GGA-PBEsol gives CoZnAl2 (Cmcm) (remark: without LO-TO splitting) a highest optical phonon frequency at Γ of 384 cm^-1.
HSE gives ordered Sr0.5Ca0.5Pt3Ga2 (P6/mmm) a computed bandgap energy of 0.00 eV.
GGA-PBEsol predicts that Zr3CN2 (P-3m1) has a computed bandgap energy of 0.00 eV.
PET-MAD-S 1.6 (machine-learned potential) gives Rb2N2F (C2/m) (remark: without LO-TO splitting) a highest optical phonon frequency at Γ of 1944 cm^-1.
rMS-RPBEl predicts that Sc4Mn4PbSi3 (I4mm) (spins ferromagnetic) has a density of states within about 0.4 eV of the Fermi energy of 0.628 states/eV per atom, a spin polarization around the Fermi energy of -15.70 % and a largest atomic spin magnetic moment of 2.341 μ_B.
MACE-MPA-0 (machine-learned potential) predicts that Ag2Se3 (Fdd2) has a G_VRH of 7.53 GPa, an E_Hill of 20.69 GPa, a Poisson's ratio (Voigt–Reuss–Hill average) of 0.374, a polycrystalline longitudinal elastic wave velocity vl of 2.558 km s⁻¹, a speed of sound (shear waves, polycrystal) of 1.147 km s⁻¹ and a Debye temperature from elastic constants of 129.6 K.
r²SCAN gives Ag5Pd3 (P2/m) a mean first-shell distance at the Pd site of 2.823 Å.
TASK predicts that Mg2TaO3 (C2/m) (remark: doubtful: a missing or small moment may come from starting with too little spin, or none) has a density of states within about 0.4 eV of the Fermi energy of 0.271 states/eV per atom.
PET-OMat-S (machine-learned potential) gives Ru2Co2Ag (I4mm) (on the lattice of Ru2Co2Cu) a C44 of 170.7 GPa, a Poisson's ratio (Voigt–Reuss–Hill average) of 0.320, a polycrystalline longitudinal elastic wave velocity vl of 6.386 km s⁻¹, a speed of sound (shear waves, polycrystal) of 3.285 km s⁻¹ and a Debye temperature from elastic constants of 475.9 K.
HSE predicts that BaB2O3F2 (P31m) (on the lattice of PbB2O3F2) has a me* of 1.68 m0.
GGA-PBEsol predicts that Ni3Ge (Fm-3m) (remark: doubtful: the cell is unstable against strain in DFT) has a C11 of 195.8 GPa, a C12 of 224.2 GPa and a C44 of 121.1 GPa.
GGA-PBEsol gives Co6Li2CdSi3 (Cmmm) a lowest optical-branch frequency at the BZ center (negative for an imaginary mode) of 124.3 cm^-1.